Simulation summary

V2Fe (space group P-3m1), (11-20) surface, 8.1 Å film / HSE06 / calculated VBM–CBM gap: 0.00 eV
cobalt phosphoselenide (space group P21/c), (100) surface plane, 11.1 Å film / HSE06 / calculated VBM–CBM gap: 0.99 eV
Ca3MgMo4O16 (space group C2) / HSE06 / calculated VBM–CBM gap: 4.15 eV
Zn2AgZr (space group Fm-3m) / LDA (VWN) / calculated VBM–CBM gap: 0.00 eV
AuPd5Mg4 (space group P4/mmm), (110) surface plane, 9.1 Å film / r2SCAN / calculated VBM–CBM gap: 0.00 eV
TlAsTe2 (space group R3m), (11-20) surface plane, 8.3 Å film / PBEsol / calculated VBM–CBM gap: 0.64 eV; vs measured: bulk TlAsTe2 (amorphous): optical gap = 0.62 eV (300 K)
Ti6ZnSn (space group P4/mmm) / SG4 / calculated VBM–CBM gap: 0.00 eV
Ag2BrCl3 (space group Pm), two-dimensional structure, 2 layers / r2SCAN+D4 / calculated VBM–CBM gap: 0.00 eV
AlInTe3 (space group P21/c), (010) surface plane, 16.2 Å film / HSE06 (remark: doubtful: the cells may differ in a second way, such as a distortion that only some of them made, so their differences needn't come from the stated change) / calculated VBM–CBM gap: 1.57 eV
CoTaZrSi2 (space group I-4m2) / r2SCAN / calculated VBM–CBM gap: 0.00 eV
Ga5InTe4S2 (space group Cm), two-dimensional structure, 3 layers / rVV10 / calculated VBM–CBM gap: 0.70 eV
SnAl2Co8Mn4Si (space group C2/m) / LDA / calculated VBM–CBM gap: 0.00 eV